DFT results

The point defect P_{C} in RbCN4HO (P-1, #2) (1-in-6 replacement) was studied in DFT (r2SCAN), where its computed largest gap near EF equals 1.714 eV and its computed E_LUMO − E_HOMO equals 1.455 eV.